Computed values

[r2SCAN+rVV10//rev-vdW-DF2] decomposition of surface-bound COH to surface-bound CO and hydrogen adatom on Co(0001) (remark: not checked against measurements): reaction energy with each species adsorbed separately = -1.07 eV
[rev-vdW-DF2] CH3C(CH3)NC(CH3)N(a) → CH3C(CH2)NC(CH3)N(a) + H(a) on NiAl(110)-Al/Ni (remark: not checked against measurements): reaction energy with each species adsorbed separately = 0.08 eV
[r2SCAN+rVV10] otherwise adsorbate-free Si0.5Ge0.5(001) 2×1 surface, epitaxially strained to Si (−2.0%), reaction SiCl3* → SiCl2* + Cl* (decomposition of an adsorbed fragment; the group's Cl moves to a surface Si atom that is two bonds from its site, and its Si atom bonds to a surface Ge atom that is two bonds from its site) at the two atoms of one dimer (Si-SiCl3 and Si-Cl), in-plane supercell area 2.36 nm² (remark: not checked against measurements; one random arrangement of the alloy; the reference surface relaxed to a lower form): ΔE_rxn, product at the best site found = -0.49 eV
[RPBE//rev-vdW-DF2] decomposition of adsorbed Mo(NH)(OH)Cl2 to adsorbed Mo(OH)Cl2 and NH over the Mo/N-terminated (001) surface of β-Mo2N (remark: this method puts whole depositions too far uphill; the program warned about an electronic state): reaction energy with each species adsorbed separately = 0.52 eV
[optB88-vdW//rev-vdW-DF2] reaction Mo(PhEt)* + O* → Mo* + cyclo[C(CH2CH3)CHCH(O)CHCHCH]* on Mo(111), PhEt: ethylbenzene (remark: this method puts whole depositions too far uphill): reaction energy with each species adsorbed separately = 1.71 eV
[r2SCAN+rVV10//rev-vdW-DF2] cleavage of adsorbed SiBr3I into adsorbed SiBr3 and one I adatom on the Si-terminated (021) face of TiSi2 in the C49 structure (lattice constants ordered a < c < b) (remark: not checked against measurements): reaction energy with each species adsorbed separately = -1.67 eV
[RPBE//r2SCAN+rVV10] 2×1-reconstructed Ge(001), otherwise H-terminated, reaction SiH3* + H* → SiH2* + H2(g) (elimination from an adsorbed fragment; the group's H leaves with the other site's H) at the two atoms of one dimer (Ge-SiH3 and Ge-H), in-plane supercell area 2.56 nm² (remark: not checked against measurements; a structure isn't fully relaxed; the path's product lies well above the lowest): reaction energy to the separated products = 2.06 eV, desorption energy of the gaseous product = -0.01 eV
[r2SCAN+rVV10//rev-vdW-DF2] splitting of CHCHCHCCHCH* into co-products CHCHCHC* and C2H2* on the (10-11) face of ruthenium (remark: not checked against measurements): reaction energy with each species adsorbed separately = -0.66 eV
[RPBE//r2SCAN+rVV10] W(110) with 3.5×10¹⁴ cm⁻² O adsorbed on the terrace, etch step *WO + *O → WO2(g) (the W is an adatom, and takes O from the terrace), 1.13 nm² slab cell (remark: not checked against measurements): reaction energy to the separated products = 4.64 eV, reaction energy to the adsorbed products, before desorption = 0.29 eV, product desorption energy = 4.34 eV, reaction energy with the product kept adsorbed in its lowest-energy geometry found = -0.66 eV, desorption energy of the gaseous product from its lowest adsorbed form found = 5.30 eV
[RPBE//rev-vdW-DF2] dissociation of adsorbed Cp into adsorbed cyclo[CCHCHCHCH] and an adsorbed H atom on Rh(211) (remark: not checked against measurements): reaction energy with each species adsorbed separately = 0.53 eV
[r2SCAN+rVV10//rev-vdW-DF2] CH3C(C)CH2(a) → CH3C(C)CH(a) + H(a) on CoAl(110)-Al/Co (remark: not checked against measurements; the slab's lower magnetic state isn't used): reaction energy with each species adsorbed separately = -0.06 eV
[r2SCAN+rVV10] amorphous Si3N4 with 4.3×10¹⁴ cm⁻² NH2 and 4.3×10¹⁴ cm⁻² NH, reaction N-H* + MoO2Cl2 → N-MoO2Cl* + HCl at a full inhibitor layer of CF3C2H4SH (bound by CF3C2H4SH + NH2* → C3H4SF3* + NH3; 3.4 per nm²), less one molecule per cell,, in-plane cell area 1.16 nm² (remark: not checked against measurements; its edge-sharing tetrahedra may be unusually reactive; one patch of a glass that a learned potential made; the reference layer relaxed to a lower form; the slab has a lower form): energy of the adsorbed products relative to the separated reactants = 0.00 eV, ΔE, separated reactants → separated products = 0.49 eV
[RPBE//rev-vdW-DF2] reaction AlH3I* + Cu* → AlH2I* + CuH* on Cu(111) (remark: this method puts whole depositions too far uphill; a bond is so stretched that an adsorbate may be little more than its pieces): reaction energy with each species adsorbed separately = 0.04 eV
[r2SCAN on r2SCAN+rVV10 geometries] HfO2 (amorphous), reaction Hf-O + CH3OH → Hf-OCH3 + H-O of one molecule with one Hf-O bond, single site chosen for a low-energy product: bond length 2.25 Å, Hf under attack bound to 6 O, departing O bound to 3 Hf with angles of 106° and 140° to that bond (remark: the same calculation in r2SCAN+rVV10 missed its lab check on reaction energies; a learned potential made the glass; other bonds change too; the search is unsure in glasses with a metal; the molecule splits at another bond first; the attacked bond doesn't fully break): overall reaction energy from the free gas molecule and guest-free glass to the product (negative if downhill) = 0.25 eV
[RPBE//rev-vdW-DF2] the reaction CH3C* → CH2C* + H* on Si-terminated CoSi2(111) (remark: not checked against measurements): reaction energy with each species adsorbed separately = 0.11 eV
[rev-vdW-DF2//r2SCAN+rVV10] a-SiO2 (4.1 OH/nm²), reaction O-H* + HfCp2Cl2 → O-Hf(C5H5)Cl2* + CpH (HfCp2Cl2 = dichlorobis(cyclopentadienyl)hafnium), in-plane cell area 1.45 nm² (remark: not checked against measurements; includes a surface proton's move; one patch of a glass that a learned potential made; the slab has a lower form): energy of the adsorbed products relative to the separated reactants = -0.97 eV, ΔE, separated reactants → separated products = -0.67 eV, desorption energy of the gaseous by-product = 0.30 eV
[rev-vdW-DF2] ring-opening reaction of cyclo[CCHCHCHCH]* to adsorbed CHCHCHCHC over Ir(211) (remark: not checked against measurements): reaction energy with each species adsorbed separately = -0.24 eV
[rev-vdW-DF2] elementary step N(CH3)2* + * → CH3NCH2* + H* on Al3Ti(110) with Al termination (remark: not checked against measurements): reaction energy with each species adsorbed separately = 0.84 eV
[optB88-vdW//r2SCAN+rVV10] a-Al2O3 (7.2 OH/nm²), reaction MoCl5 → MoCl4* + Cl* at a full inhibitor layer of 1-octanethiol (bound by OctSH + OH* → C8H17S* + H2O; 4.5 per nm²), less one molecule per cell,, in-plane cell area 1.11 nm² (remark: not checked against measurements; a product has no bond to the surface, and might desorb; a surface atom is drawn up, over an unknown barrier; one patch of a glass that a learned potential made; the slab has a lower form): energy of the adsorbed products relative to the separated reactants = -0.55 eV
[optB88-vdW//rev-vdW-DF2] the reaction SiH2N(CH3)2* → N(CH3)2* + SiH2* on Si-terminated IrSi(011) (axes b < a < c) (remark: not checked against measurements): reaction energy with each species adsorbed separately = 0.37 eV
[r2SCAN+rVV10//rev-vdW-DF2] the reaction Ta(CH3O)5* + H* → Ta(CH3O)4* + CH3OH* on Al-terminated Al3Ta(110) (remark: this method puts whole depositions too far uphill): reaction energy with each species adsorbed separately = 0.73 eV
[r2SCAN+rVV10//rev-vdW-DF2] reaction NbBr2* + H* → NbBr* + HBr* on Si-terminated NbSi2(10-12) (remark: this method puts whole depositions too far uphill; the surface itself rearranges): reaction energy with each species adsorbed separately = 1.79 eV
[rev-vdW-DF2] reaction Cu(CH3)* → Cu* + CH3* on Al-terminated θ-CuAl2(001) (remark: this method puts whole depositions too far uphill; the surface itself rearranges): reaction energy with each species adsorbed separately = -0.13 eV
[r2SCAN+rVV10] amorphous MoO3 with 4.1 OH per nm² (a model of molybdenum's native oxide), reaction O-H* + HfCp2Me2 → O-Hf(C5H5)2Me* + CH4 (HfCp2Me2 = bis(cyclopentadienyl)dimethylhafnium), 1.46 nm² cell (remark: not checked against measurements; one patch of a glass that a learned potential made): ΔE, separated reactants → separated products = -2.79 eV
[RPBE//rev-vdW-DF2] Cl dissociation step SiCl3OC(CH3)(CHC(CH3)(O))(ad) → SiCl2OC(CH3)(CHC(CH3)(O))(ad) + Cl(ad) on the Si-terminated RhSi(011) slab (MnP-type bulk cell with b < a < c) (remark: not checked against measurements; a lower, chelated state may have been missed): reaction energy with each species adsorbed separately = -1.01 eV
[rev-vdW-DF2//r2SCAN+rVV10] TiN(111) ending in a complete oxygen layer at the would-be nitrogen sites, with every third O atom bonded to H, reaction OH* + AcOH → OAc* + H2O (AcOH = acetic acid), in-plane cell area 0.93 nm² (remark: not checked against measurements): energy of the adsorbed products relative to the separated reactants = -0.55 eV, ΔE, separated reactants → separated products = 0.19 eV, desorption energy of the gaseous by-product = 0.74 eV
[HSE06-D3(BJ)//r2SCAN+rVV10] (2×1) Si(100) with F on every dimer atom, one each, etch step (*Si)SiF3 → *SiF + SiF2(g) (SiF2 leaving; once the site has reacted with 2 F2; Ge in place of one of the site's Si neighbours), 1.18 nm² slab cell (remark: not checked against measurements): reaction energy to the adsorbed products, before desorption = 2.17 eV
[optB88-vdW//rev-vdW-DF2] formation of surface-bound cyclopentadienyl and SiCl2 from adsorbed cyclo[CH(SiCl2)CHCHCHCH] on the Ni termination of δ-Ni2Si(100) (lattice constants b < a < c) (remark: not checked against measurements): reaction energy with each species adsorbed separately = 0.37 eV
[RPBE//rev-vdW-DF2] splitting of CHCHO* into co-products HCO* and CH* on the (111) face of nickel (remark: not checked against measurements): reaction energy with each species adsorbed separately = 0.18 eV